[rev-vdW-DF2//r²SCAN+rVV10] amorphous HfO2 with 6.7 OH/nm², reaction O-H* + HfCp(OMe)3 → O-Hf(OMe)3* + CpH (HfCp(OMe)3 = (cyclopentadienyl)trimethoxohafnium) at a full inhibitor layer of aniline (bound by aniline + OH* → C6H6N* + H2O; 4.2 per nm²), less one molecule per cell,, surface cell area 1.19 nm² (remark: not checked against measurements; a higher saddle may lie on the way; one patch of a glass that a learned potential made; the top may be a constrained point on the way into the layer): transition-state energy (relative to the separated reactants) = 0.17 eV, activation barrier (from the adsorbed state) = 0.99 eV, shift of the transition-state energy by the inhibitor (inhibited less uninhibited surface, each at its best site) = 1.45 eV
[r²SCAN+rVV10] W (110), bare, reaction [C6H5O3P]H* + MoCl5 → [C6H5O3P]MoCl4* + HCl at a full inhibitor layer of phenylphosphonic acid (bound by PhPO3H2 → PC6H6O3* + ½ H2; 2.0 per nm²), surface cell area 1.48 nm² (remark: not checked against measurements; the adsorbed precursor is ionized, so this holds only at about one per cell): activation barrier (from the adsorbed state) = 0.65 eV